Computed values

hexagonal Ti3Co2Al3 [P-62m], (10-10) facet, 17.4 Å film | DFT (PBEsol) | E_vac − E_F: 4.07 eV
tetragonal Ga6Sn [P4/nbm], (101) facet, 4.7 Å film | DFT (PBEsol) | E_vac − E_F: 4.29 eV
tetragonal YMnSiN [P4/nmm], (100) facet, 3.6 Å film | DFT (r2SCAN) (remark: doubtful) | E_vac − E_F: 3.50 eV
monoclinic BaIrCu [C2/m], (100) facet, 15.9 Å film | hybrid DFT (HSE06) | E_vac − E_F: 2.39 eV